Computed values

Calculations on a (1 1 1)-oriented cubic Hf3Si surface [Pm-3m, no. 221] (7.3 Å thick layer) with GGA-PBEsol yield a D(E) averaged from about 0.2 eV below to about 0.2 eV above EF of 1.212 states/eV per atom. With HSE, we obtain for a neutral In vacancy (site 2 of 3) in In6AlSb7 [Imm2] (28-atom cell, from the pure elements) (remark: doubtful: it includes the strain energy of another functional's geometry) a ΔEf of 3.32 eV. Calculations on tetragonal ZnMgSi2P4 [I-4, no. 82] with HSE yield a me* of 0.33 mₑ. With GGA-PBEsol, we obtain for a (001) film of Zn3Y (thickness ≈ 10 Å, Cd substituted for the outermost Zn) a ⟨dNN⟩ of 2.650 Å, a distance between the outermost atomic planes of 9.001 Å and a separation between a replacement atom and the closest atom in the rest of the thin film of 2.679 Å. Calculations on orthorhombic Ga2Ba5Sb [Fmmm, no. 69] with GGA-PBEsol yield a D(E) averaged from about 0.4 eV below to about 0.4 eV above EF of 0.945 states/eV per atom. With PBEsol+DMFT, we obtain for Cl_B in tetragonal Cr2B [I4/mcm, no. 140] (1-in-8 replacement) a largest long-lived d-shell local moment in the paramagnetic state of 0.267 Bohr magnetons and a largest instantaneous d-shell moment m_inst of 1.981 Bohr magnetons. Calculations on a (11-20)-oriented rhombohedral ZnAg2Sr surface [R3m, no. 160] (9.1 Å thick layer) with MS-B86bl yield a D(E) averaged from about 0.2 eV below to about 0.2 eV above EF of 0.400 states/eV per atom. Calculations on tetragonal CsIBrF [I4/mmm, no. 139] with LDA yield a me* of 0.33 mₑ.